DFT results

Within r2SCAN on HSE06 geometries, the Ca_Ga–Ca_Ga pair in wurtzite gallium nitride (P6_3mc, No. 186) (charge -1, spin 1/2, about Cs symmetry, nucleus: Ga with 4 N at 1.91 to 1.94 Å, 1.91 Å from the atom with the most spin, mean of 2 alike) is found to have a nuclear quadrupole coupling constant (NQCC) of gallium-69 of 11.3 MHz and an integrated spin magnetization in the atom's Voronoi volume of -0.007 electrons.
Ga on Al's site next to Mg on Al's site in theta-Al2O3 (C2/m) (charge +1, spin 1, on the Al site with 4 O at a mean 1.77 Å and the Al site with 6 O at a mean 1.93 Å, about C1 symmetry, nucleus: Ga with 4 O at 1.81 to 1.85 Å, part of the defect, 4.24 Å from the atom with the most spin) was studied in PBEsol on HSE06 geometries, where its nuclear quadrupole coupling constant (NQCC) of gallium-69 equals 16.5 MHz and its integrated spin magnetization in the atom's Voronoi volume equals 0.000 electrons.
The Be_Ga–Be_Ga pair in beta-gallium oxide (C2/m, No. 12) (charge -1, spin 1/2, on the Ga site with 4 O at a mean 1.84 Å and the Ga site with 4 O at a mean 1.84 Å, about Cs symmetry, nucleus: Ga with 6 O at 1.92 to 2.12 Å, 2.12 Å from the atom with the most spin) was studied in DD-PBE0 on HSE06 geometries (remark: the sign means little, as η is near 1), where its nuclear quadrupole coupling constant (NQCC) of gallium-69 equals 17.5 MHz.
Within PBEsol on HSE06 geometries, the Sc_Zr–Ga_Zr pair in m-zirconia (charge -1, spin 1/2, about C1 symmetry, nucleus: Ga with 6 O at 1.92 to 2.11 Å, part of the defect, 2.11 Å from the atom with the most spin) (remark: this charge is never the stable one) is found to have a nuclear quadrupole coupling constant (NQCC) of gallium-69 of 16.7 MHz and an integrated spin magnetization in the atom's Voronoi volume of -0.007 electrons.